r²SCAN predicts that the beryllium–vacancy complex (BeIn–VP) in ZB InP (charge 0, atom: Be with 3 P at 2.14 Å, part of the defect) (remark: the vacancy's electrons may be shared out unevenly) has a Be Bader charge q (ground state) of 1.57 e.